Simulation summary

* orthorhombic EuCuGa2 (space group Cmcm, #63): HSE magnetic moment 1.8 μB/atom
* cubic TiRhCoSn (space group F-43m, #216): GAM (remark: not the ground state) magnetic moment 0.5 μB/atom